Calculated properties

## nickel at the (10-12)[1-210] symmetric tilt grain boundary in hcp ruthenium, replacing ruthenium 1.9 Å from the grain-boundary plane, one solute atom for every 0.69 nm²
r2SCAN results
remark: this method missed its lab check
segregation energy ΔE_seg from a bulk Ru substitutional site (negative if bound): -0.21 eV